First-principles data

* tetragonal HfZr₃VN₅ (I4mm, No. 107): PBEsol (remark: not the ground state) transverse wave speed cT in a polycrystalline solid 4.231 km/s, elastic-constant Debye temperature TD 625.0 K
* rhombohedral Ag₆AsPS₆ (R3, No. 146): MACE-MPA-0 (machine-learned potential) (remark: doubtful: it relaxed to a cell whose proportions differ from the given one's by over 8%) transverse wave speed cT in a polycrystalline solid 1.325 km/s, elastic-constant Debye temperature TD 157.8 K
* Hf2Ti3MoSi4 (Pm): PET-OMat-S (machine-learned potential) transverse wave speed cT in a polycrystalline solid 3.749 km/s, elastic-constant Debye temperature TD 489.7 K
* monoclinic MgCu₂SiTe₃S (Pc, No. 7): MACE-MPA-0 (machine-learned potential) transverse wave speed cT in a polycrystalline solid 1.967 km/s, elastic-constant Debye temperature TD 221.4 K